Simulation summary

Within optB88-vdW//rev-vdW-DF2, the surface reaction Al(CH3)2Cl* + CuI* ⟶ Al(CH3)2ClI* + Cu* on the Al-terminated (001) slab of θ-phase CuAl2 (remark: the same calculation in rev-vdW-DF2 missed its lab check; only an estimate, as no saddle converged) is found to have a barrier height from the separately adsorbed reactants of 0.68 eV.
Within RPBE//rev-vdW-DF2, the conversion of adsorbed C2H4 and adsorbed oxygen into adsorbed CH2CH and adsorbed OH on Ru(10-15) is found to have a barrier height from the separately adsorbed reactants of 1.67 eV.
cyclo[C(CHC)CHCHCHCHCH]* + O* → cyclo[C(CC)CHCHCHCHCH]* + OH* on Mo(111) was studied in optB88-vdW//rev-vdW-DF2 (remark: the same calculation in rev-vdW-DF2 missed its lab check), where its barrier height from the separately adsorbed reactants equals 1.63 eV.
Within r2SCAN+rVV10//rev-vdW-DF2, the surface reaction Me-amd(ads) + N2H4(ads) → HMe-amd(ads) + NH2NH(ads) on Ir(111) (HMe-amd: N,N'-dimethylacetamidine, Me-amd: N,N'-dimethylacetamidinate) (remark: the same calculation in rev-vdW-DF2 missed its lab check; the barrier may be too low, as DFT didn't follow the whole path) is found to have a barrier height from the separately adsorbed reactants of 0.70 eV.
the reaction Ti(N(CH3)2)3(Cp)* + H* → Ti(N(CH3)2)2(Cp)* + HN(CH3)2* on Al-terminated Al3Ti(110) was studied in RPBE//rev-vdW-DF2 (remark: a lower path, on which other bonds change too, may exist; only an estimate, as no saddle converged), where its barrier height from the separately adsorbed reactants equals 1.14 eV.
Within rev-vdW-DF2, the reaction Rh(acac)3* + H* → Rh(acac)2* + Hacac* on Rh(111) precovered with 7.6 H per nm² (1.57 nm² cell, Hacac: acetylacetone (enol), acac: acetylacetonate) (remark: this method missed its lab check on clean surfaces' barriers; the barrier may be too high, as the path starts above the reactants' lowest state; DFT didn't follow the whole path) is found to have a barrier height from the separately adsorbed reactants of 1.93 eV.
the reaction CH3N(C)CH2C* + O* → CH3N(C)CHC* + OH* on Ni(111) was studied in rev-vdW-DF2 (remark: this method missed its lab check), where its barrier height from the separately adsorbed reactants equals 1.08 eV.
the reaction TiCpCl3* + H* → TiCl3* + CpH* on Al-terminated γ-TiAl(110) was studied in r2SCAN+rVV10//rev-vdW-DF2 (remark: the same calculation in rev-vdW-DF2 missed its lab check; the energy of spin polarization is rev-vdW-DF2's; the path may rise further; only an estimate, as no saddle converged; the slab's lower magnetic state isn't used), where its barrier height from the separately adsorbed reactants equals 0.89 eV.